1. gaseous Mo(CO)5(py)⁺, doublet, cation of: pentacarbonyl(pyridine)molybdenum: ωB97X-D3(BJ) maximum bond angle θ(C-Mo-N) 180 deg